Computed values

O replacing N in the TiN(001) / a-HfO$_2$ / TiN(001) stack, 4.2 Å into the electrode, measured from interface 1, bonded to 6×Ti, 8.6×10¹³/cm²
functional: LAK
remark: one site in one model; only its sign was checked against measurements
ΔSBH for electrons (positive = increase in effective work function): 0.00 eV

C_O in the TaN(001)–m-HfO$_2$(001)–TaN(001) capacitor stack, interface 1, 2.2 Å from the electrode's outermost plane, site bonded to 2 Hf and 1 Ta, 7.5×10¹³ /cm²
functional: DFT (PBEsol)
remark: one site in one model; only its sign was checked against measurements
ΔSBH for electrons (positive = increase in effective work function): 0.21 eV

an O vacancy in a stack of amorphous ZrO2 between TiN(001) electrodes, 2.0 Å from the electrode's outer plane at interface 1, at a site bonded to 1 Ti + 3 Zr, 8.6×10¹³ per cm²
functional: HSE06 hybrid DFT
remark: one site in one model; the oxide holds a little charge at the Fermi level; only its sign was checked against measurements
ΔSBH for electrons (positive = increase in effective work function): -0.12 eV

Al on N's site in a stack of orthorhombic Hf0.5Zr0.5O2 between TiN(111) electrodes with 5.6 more O per nm², in the electrode's outer plane at interface 1, at a site bonded to 6 Ti, 6.3×10¹³ per cm²
functional: DFT (PBEsol)
remark: one site in one model; the defect moves or rebonds away from this site; the oxide holds a little charge at the Fermi level; only its sign was checked against measurements
ΔSBH for electrons (positive = increase in effective work function): 0.01 eV

O interstitial in an electrode/dielectric/electrode stack of (001)-oriented monoclinic HfO$_2$ between Ti$_3$AlC(001), 2.1 Å from the outermost atomic plane of the electrode at interface 2, 7.5×10¹³ cm⁻²
functional: r2SCAN meta-GGA
remark: one site in one model; includes a wider rearrangement of the stack; only its sign was checked against measurements
ΔSBH for electrons (positive = increase in effective work function): 0.07 eV